First-principles data

Calculations on SrO2 (space group Cmcm) (+2% biaxial strain in the (001) plane, other dimensions held) with AM05 yield an average high-frequency dielectric constant of 2.763 and a long-wavelength refractive index n∞ averaged over polarisation directions of 1.662. With SCAN, we obtain for AlRh2Ta (space group Fm-3m) a volume per atom of 14.6 A^3/atom. With HSE06 hybrid DFT, we obtain for ordered Cs2S0.5Se0.5 (space group P4/mmm) (remark: doubtful: it includes the strain energy of another functional's geometry) a formation enthalpy of -1.13 eV per atom. With DFT (PBEsol), we obtain for Rb3CsHFBr2 (space group Pm) a transverse elastic wave velocity in the polycrystal of 1.235 km s⁻¹ and an elastic Debye temperature θD of 128.2 K. With r2SCAN meta-GGA, we obtain for ordered In0.6Ga0.4P0.8Sb0.2 (space group Cm) (+0.75% shear strain between [100] and [010]) a lowest Γ-point phonon frequency excluding acoustic modes (imaginary reported as negative) of 58.98 cm⁻¹. With LDA (VWN), we obtain for ReTiSeTe3 (space group P3m1) (remark: doubtful) a magnetic moment of 0.00 μ_B/atom. With r2SCAN meta-GGA, we obtain for MnNbTa (space group Imma) a magnetic moment of 0.47 μ_B/atom. With rev-vdW-DF2, we obtain for TiO3 (space group Cmcm) (remark: doubtful) a harmonic mean of the directional hole effective masses of 3.441 mₑ. With PBEsol+DMFT, we obtain for Cu4MnMgSi2S8 (space group Pm) a largest screened d-shell local moment in the paramagnetic phase of 4.790 Bohr magnetons and a maximum equal-time d-shell moment of 4.813 Bohr magnetons. With HSE06 hybrid DFT, we obtain for ordered Cd0.2Zn0.8Se0.4Te0.6 (space group R3m) a calculated minimum vertical band gap of 1.511 eV and a harmonic mean of the directional hole effective masses of 0.259 mₑ. With SCAN+rVV10, we obtain for PtTl2IBr5 (space group I4mm) a harmonic mean of the directional hole effective masses of 0.773 mₑ. Calculations on MnNiRhTa (space group I-4m2) with MN15-L yield an average DOS within approximately ±0.4 eV of the Fermi level of 0.590 states/eV per atom and a largest local spin magnetic moment μ_spin of 3.978 Bohr magnetons. With DFT (PBEsol), we obtain for Al6PdCa (space group P4/mmm) (-1.6% biaxial strain in the (001) plane) an average DOS within approximately ±0.2 eV of the Fermi level of 0.302 states/eV per atom and an average in-plane normal stress (+ tensile, − compressive) of -1.600 GPa. With HSE06+D3, we obtain for ordered AlTe0.5Se0.5 (space group P-6m2) a calculated minimum vertical band gap of 2.120 eV. With r2SCAN meta-GGA, we obtain for Ga2Mg2Ca (space group I4/mmm) an average DOS within approximately ±0.2 eV of the Fermi level of 0.459 states/eV per atom. Calculations on NbMoB2 (space group Amm2) with r2SCAN meta-GGA yield a volume per atom of 10.8 A^3/atom. Calculations on LaAlH6 (space group Fm-3m) with PET-MAD-S 1.6 (machine-learned potential) (remark: without LO-TO splitting) yield a highest Γ-point phonon frequency of 1918 cm⁻¹. With r2SCAN meta-GGA, we obtain for rocksaline MoMgN2 (+2% uniaxial strain along [0001]) a lowest Γ-point phonon frequency excluding acoustic modes (imaginary reported as negative) of 117.0 cm⁻¹, an isotropic average of the lattice thermal conductivity tensor at room temperature of 48.90 W/(m·K), a basal-plane (⊥ c) lattice thermal conductivity at room temperature of 60.24 W/(m·K), a c-axis κ_lat at room temperature of 26.22 W/(m·K) and a mean phonon thermal conductivity κph at room temperature, excluding phonon-isotope scattering of 58.61 W/(m·K). With DFT (PBEsol), we obtain for SnGe9Si2 (space group P3m1) a B0 of 67 GPa. Calculations on Ga2Al2As3Bi (space group Fmm2) with WC yield a volume per atom of 25.2 A^3/atom. With r2SCAN+rVV10, we obtain for PbTi2Sr3O9 (space group P-3m1) a volume per atom of 12.8 A^3/atom. With PET-OMat-S (machine-learned potential), we obtain for Al2CuAg3 (space group P3m1) an elastic tensor component C44 of 21.45 GPa, a ν (Hill average) of 0.364, a longitudinal acoustic velocity (polycrystalline average) of 4.160 km s⁻¹, a transverse elastic wave velocity in the polycrystal of 1.921 km s⁻¹ and an elastic Debye temperature θD of 253.7 K. With DD-RSH-CAM, we obtain for NbAlSr2O6 (space group Fm-3m) a calculated band gap of 5.76 eV. With PET-OMAD-S (machine-learned potential), we obtain for ordered Ga0.75Al0.25As0.5Sb0.5 (space group Cmm2) a polycrystalline shear modulus in the Voigt-Reuss-Hill approximation of 32.45 GPa, an E_Hill of 81.31 GPa, a ν (Hill average) of 0.253, an estimated Vickers hardness (empirical correlation) of 4.900 GPa, a longitudinal acoustic velocity (polycrystalline average) of 4.388 km s⁻¹ and a transverse elastic wave velocity in the polycrystal of 2.523 km s⁻¹.